DFT results

Calculations on C on O's site next to W on Hf's site in monoclinic HfO2 in P21/c (charge +1, spin 1/2, on the O site with 4 Hf at a mean 2.20 Å, about C1 symmetry, nucleus: Hf with 6 O at 2.02 to 2.29 Å and 1 C at 2.33 Å, 2.33 Å from the atom with the most spin) with DD-PBE0 on HSE06 geometries (remark: hardly checked against measurements for such a metal; this charge is never the stable one; the isotropic part lacks core polarization) yield an isotropic hyperfine coupling constant of ¹⁷⁷Hf of 20.7 MHz and a dipolar ¹⁷⁷Hf hyperfine coupling constant T (A∥ = a_iso + 2T) of 3.45 MHz.